DFT results

rev-vdW-DF2 predicts that SiH₂Br₂ adspecies on the Si termination of tetragonal WSi₂(112) has a max. Br-Si bond length (adsorbate) of 2.24 angstrom and a max. Si-H bond length (adsorbate) of 1.49 angstrom.

rev-vdW-DF2 gives SiHBr₃ adsorbed on the silicon-terminated (021) face of the C49 polymorph of TiSi₂ (a axis shortest, b axis longest) a max. Br-Si bond length (adsorbate) of 2.22 angstrom and a length of the Si–H bond in the adsorbed state of 1.48 angstrom.